{"compound": "RbBiSiS4(001) surface", "space_group": "#14", "system": "Rb-terminated, with S beneath, from the bulk band edges", "method": "HSE06", "IP [eV]": 4.46}